crystal & symmetry & case & functional & remark & result \\
\hline
TaRuRh$_{2}$ & #63 & - & MACE-MPA-0 (machine-learned potential) & - & polycrystalline shear wave velocity 3.012 km s⁻¹; Θ$_{D}$ (elastic) 408.9 K \\
Ba$_{3}$LaO$_{4}$(010) surface & #12 & film thickness 3.8 Å & r2SCAN+D3(BJ)-ATM & - & density of states within about 0.2 eV of the Fermi energy 0.354 states/eV per atom \\
InCr$_{3}$VTe$_{8}$ & #160 & neutral vacant tellurium site (next to 3 Cr), vs. pure elements, 26 atoms/cell & r²SCAN & - & defect formation enthalpy ΔH$_{f}$ 1.70 eV \\
ordered In$_{0.4}$Al$_{0.6}$P & #119 & neutral vacant phosphorus site (next to 2 Al and 2 In), vs. pure elements, 30 atoms/cell & r²SCAN & - & defect formation enthalpy ΔH$_{f}$ 3.71 eV \\
Al$_{2}$GaB$_{3}$N$_{6}$ & #157 & - & r²SCAN & - & a-axis length 4.961 angstrom; c-axis lattice parameter 4.701 angstrom; D$_{calc}$ 3.980 g/cm³; mean distance to the closest neighbouring atom 1.646 angstrom; shortest interatomic distance 1.513 angstrom \\
VTaO$_{4}$(010) surface & #14 & film thickness 9.4 Å & GAM & - & density of states within about 0.2 eV of the Fermi energy 0.467 states/eV per atom; spin polarization ratio near the Fermi energy 100 %; largest local magnetic moment (spin contribution) 1.991 μB \\
YTiGe(100) surface & #139 & film thickness 8.0 Å & SevenNet-0 (machine-learned potential) & - & γ$_{surf}$ 1.24 J/m2 \\
FePd$_{3}$(11$\bar{2}$0) surface & #166 & film thickness 5.4 Å & PBEsol+SOC & doubtful: it includes the strain energy of another functional's geometry & γ$_{surf}$ 2.03 J/m2 \\
BaLa2FeS5 & I4/mcm & - & vdW-DF2 & - & calculated energy gap between occupied and unoccupied states 0.000 eV \\
ScV$_{2}$(110) surface & #139 & film thickness 9.0 Å & rev-vdW-DF2 & doubtful: it includes the strain energy of another functional's geometry & γ$_{surf}$ 2.09 J/m2 \\
SrMg$_{8}$Ir$_{4}$ & #139 & neutral vacant iridium site, vs. pure elements, 52 atoms/cell & r²SCAN & doubtful: the cell's symmetry or starting geometry may have kept it from a lower structure & defect formation enthalpy ΔH$_{f}$ 1.86 eV \\
Ge$_2$Ir$_2$Tb & P4/nmm & - & r²SCAN & - & density of states within about 0.2 eV of the Fermi energy 0.495 states/eV per atom; spin polarization ratio near the Fermi energy -8.40 %; largest local magnetic moment (spin contribution) 5.837 μB \\
InYGa & #189 & - & BEEF-vdW & - & volume per atom 23.5 Å³ per atom \\
NbPt$_{2}$(110) surface & #71 & film thickness 9.1 Å & GGA-PBEsol & - & γ$_{surf}$ 2.21 J/m2 \\
LuNi(010) surface & #62 & film thickness 6.0 Å & HSE & - & density of states within about 0.2 eV of the Fermi energy 0.369 states/eV per atom \\
CsRbY$_{2}$Se$_{4}$ & #187 & neutral rubidium-on-cesium antisite, calculated in a cell of 32 atoms & r²SCAN & - & calculated widest band gap in the vicinity of the Fermi level 2.332 eV; calculated energy gap between occupied and unoccupied states 2.332 eV \\